Calculated properties

Formula  Symmetry  System  experimental value  Theory  Computed band gap [eV]
ZrSeHI  Cm  -  -  MS-B86bl  1.77
TiTaWAg intermetallic  P4mm  -  -  HSE06  0.00
corundum-type In2O3  R-3c  +1.5% biaxial strain in the (11-20) plane, other dimensions held  unstrained In2O3 (corundum (α), R-3c): optical gap 3.7 eV  DD-RSH-CAM+SOC  3.51
CaP2N4  Cc  -  -  LDA  3.44
Rb₂GeF₂Cl₄  I4/mmm  -  -  DD-RSH-CAM  7.18
trigonal Se  -  (112̄0) biaxial strain, ε = -0.8%  unstrained Se (hexagonal, P3121): band gap 1.74 eV (300 K, direct)  r2SCAN+D3(BJ)  1.17
YInS₂ (yttrium indium sulfide)  R3̄m  -  -  TASK  1.74
SrSnO₃ (strontium tin oxide)  Imma  under +0.75% shear between [010] and [100]  unstrained SrSnO3 (Pnma): band gap 4.0 eV (approximate value)  DD-RSH-CAM  4.92
Al₄NP₃  Cm  -  -  PBE0  1.98
Pt₃Ge₂ (platinum germanide)  P3̄m1  -  -  HSE06  0.00
LiAgF₂ (lithium silver fluoride)  P6₃/mmc  -  -  GW (G0W0@HSE06)  4.77
Cs5CuSb2  R-3m  -  -  GW (G0W0@PBE)  1.56